Calculated properties

Within DD-PBE0 on HSE06 geometries, Mg$_\text{Al}$–Ge$_\text{Al}$ in wurtzite aluminium nitride (charge -1, spin 1/2, about C1 symmetry, nucleus: Al with 4 N at 1.84 to 1.90 Å, 3.22 Å from the atom with the most spin) (remark: this charge is never the stable one) is found to have a ²⁷Al C$_Q$ of -4.56 MHz and a N↑ − N↓ in the atom's Voronoi cell of 0.015 electrons.